Cobalt replacing carbon in Ta$_2$AlC [P6$_3$/mmc, hexagonal] was studied in r²SCAN (remark: not checked against measurements), where its solution energy (against bulk Co and diamond) equals 5.07 eV.